Simulation summary

Pt3CuAs8 (R-3)
functional: r²SCAN+rVV10
volume: 17.8 Å³ per atom